NbMoC₂ (space group P4/mmm) by DFT (r2SCAN) -> density 8.175 g/cm³, mean distance to the nearest neighbour 2.211 Å, lattice constant a 3.127 Å, lattice constant c 4.423 Å, mean distance from the Nb site to its 6 nearest neighbours 2.211 Å